Computed values

KGdP4O12 (P21)
functional: r²SCAN
46 component of the elastic stiffness tensor in Voigt notation: -3.6 GPa